First-principles data

[r2SCAN+rVV10 with HSE06 band edges] SiB₃ (110) grown on Ag₂ZnSiS₄ (010): valence-band edge of the film above that of the substrate = 0.39 eV, conduction-band edge of the film above that of the substrate = -0.40 eV
[dielectric-dependent PBE0] amorphous Be1O0.61N0.26 on InGaSb2 (remark: a learned potential made the glass; this method failed its lab check): calculated energy gap of the insulator = 6.585 eV
[r2SCAN+rVV10] film of Ta (100) on NaBr (100) (remark: this method failed a lab check: work of separation): ideal work of separation (W_sep) = 0.47 J/m²
[r2SCAN+rVV10] Pm-3m YZn(100) on Fd-3m Ge(100) (remark: this method failed a lab check: work of separation): ideal work of separation (W_sep) = 2.58 J/m²
[r2SCAN+rVV10] Ba (110) coating on LaScO₃ (001) (remark: this method failed a lab check: a work of adhesion's change between two substrates): separation work = 0.84 J/m², adhesion energy Wad (capped at twice the metal's surface energy) = 0.80 J/m², Young's contact angle = 0 degrees
[r2SCAN+rVV10] monolayer ZrSe₃ on a VN (100) electrode (remark: the sheet didn't stay whole): ideal work of separation (unrelaxed) = 1.297 J/m², monolayer–substrate separation = 2.775 angstrom, WF of the contact = 3.795 eV, vacuum level change (sheet-covered minus bare surface) = 1.262 eV
[r2SCAN+rVV10] film of Ti₅Se₄ (100) on ferroelectric orthorhombic ZrO₂ (100) (remark: this method failed a lab check: work of separation): ideal work of separation (W_sep) = 1.00 J/m²
[r2SCAN with HSE06 band edges] ScSi/diamond (110) Schottky junction (remark: this method failed its lab check): Ec − EF at the interface = 4.26 eV, EF − Ev at the interface = 1.04 eV
[r2SCAN+rVV10] film of cubic NbN (100) on CuScS₂ (112̄0): minimum interfacial distance = 2.20 angstrom, interface dipole potential = -1.13 eV
[r2SCAN+rVV10] film of GaP (100) on SrN₂O₆ (100): ideal work of separation (W_sep) = 0.32 J/m², minimum interfacial distance = 2.24 angstrom, interface dipole potential = -0.18 eV
[r2SCAN] Zn₃Ni/HfO₂ gate stack (remark: a learned potential made the glass): electrode work function (WF) after interface cleavage = 4.108 eV, work of separation W_sep without relaxation = 1.029 J/m²
[r2SCAN+rVV10] film of LaMg (111) on BaMg₂Sb₂ (0001): minimum interfacial distance = 2.97 angstrom, interface dipole potential = -0.80 eV
[r2SCAN+rVV10] monolayer MoSSe (Se side down) on a Td-MoTe₂ electrode: ideal work of separation (unrelaxed) = 0.273 J/m², monolayer–substrate separation = 3.517 angstrom, WF of the contact = 4.639 eV, vacuum level change (sheet-covered minus bare surface) = 0.809 eV
[r2SCAN with hybrid band edges] Y₀.₆Mg₀.₄O₀.₇₉N₀.₃₄/4H-SiC heterojunction (remark: a learned potential made the glass): valence band offset (barrier for holes) = 0.844 eV
[r2SCAN] Fe₃Si/diamond (100) Schottky junction: interface energy per unit area = 5.12 J/m²
[HSE06 + spin-orbit coupling] In₀.₄₃₇₅Ga₀.₅₆₂₅P₀.₁₈₇₅Sb₀.₈₁₂₅/AlGaSb (Al fraction 0.375) heterostructure on GaSb(001): conduction-band edge of the second layer above that of the first layer = 0.563 eV, valence-band edge of the first layer above that of the second layer = 0.120 eV, calculated Eg(first layer) = 0.376 eV, calculated Eg(second layer) = 1.058 eV
[HSE06] ZnSe (F4̄3m): calculated E_CBM − E_VBM with spin-orbit coupling = 2.35 eV [observed: band gap 2.7 eV (zincblende, 298 K)]
[r2SCAN] Al₀.₇P₀.₃O₁.₈/GaN heterojunction (remark: a learned potential made the glass): insulator density = 2.417 g cm⁻³, electronic contribution to the insulator's dielectric constant = 2.249
[r2SCAN+rVV10] film of Al (111) on Sn (100): ideal work of separation (W_sep) = 1.21 J/m², minimum interfacial distance = 2.85 angstrom, Φ(film) − Φ(substrate) = 0.05 eV
[r2SCAN with HSE06 band edges] crystalline MoTaN₂/ZrO₂ gate stack (remark: a learned potential made the glass; doubtful): EF − Ev at the interface = 4.144 eV
[r2SCAN+rVV10] film of Sb₂S₃ (100) on Cu₂HgGeS₄ (001): ideal work of separation (W_sep) = 0.32 J/m², minimum interfacial distance = 2.28 angstrom, interface dipole potential = -0.47 eV
[r2SCAN] VP/SiGe (110) Schottky junction: interface energy per unit area = 1.72 J/m²
[r2SCAN+rVV10] film of Bi₂Se₃ (0001) on InN (0001)A: ideal work of separation (W_sep) = 0.95 J/m², minimum interfacial distance = 1.86 angstrom, interface dipole potential = 0.87 eV
[r2SCAN with HSE06 band edges] Nb₃Pb/AlN (0001) Schottky junction (remark: this method failed its lab check): Ec − EF at the interface = 2.51 eV, EF − Ev at the interface = 3.10 eV